Calculations on TiNI3* + H* -> TiNI2* + HI* on N/Ti-terminated TiN (100) with harmonic transition-state theory on optB88-vdW//rev-vdW-DF2 (remark: the same calculation in rev-vdW-DF2 missed its lab check on barriers) yield a log₁₀(k_1/s⁻¹), forward step, per site with θ = 1 for each adsorbed reactant, T = 200 °C of -2.5, a log₁₀(k_1/s⁻¹), forward step, per site with θ = 1 for each adsorbed reactant, T = 300 °C of 0.3, a log₁₀(k_1/s⁻¹), forward step, per site with θ = 1 for each adsorbed reactant, T = 400 °C of 2.2 and a base-10 logarithm of the per-site reverse rate constant in s⁻¹ at 300 °C and unit coverages of 11.9. Calculations on the aqueous cleavage of the Si-N bond of Si(NH2)F2-NHSiH3 (a cluster model of silicon nitride) by HF (3 further explicit waters, etchant at 1 mol/L, associative path) with PBE0-D3(BJ)/SMD//B3LYP-D4 (remark: this method missed its lab check; ωB97M-V's Si-N barriers are far below those from measured etch rates) yield a Gibbs free energy barrier at 25 °C (largest rise from the reactants or any preceding minimum) of 39.8 kJ mol⁻¹ and a decadic logarithm of the Eyring–Polanyi rate per bond in s⁻¹ at 25 °C with etchant at 1 mol dm⁻³ of 5.8.